Simulation summary

crystal, system, functional, remark, reactant adsorption energy (negative if bound) [eV], reaction energy with both reactants and products at infinite separation [eV], "overall reaction energy at the best site found, separated reactants to separated products [eV]", "reaction energy from separated reactants to adsorbed products, before desorption [eV]", desorption energy of the gas-phase product [eV]
"hydroxylated α-Al₂O₃ substrate, (0001) face, bridging OH site density 15.3 nm⁻²", "reaction O-H* + Cu(hfac)2 → O-Cu(hfac)* + Hhfac (first ligand exchange), 1.37 nm² slab cell", r2SCAN+rVV10, not checked against measurements, -2.02, 0.29, -0.13, -0.87, 1.16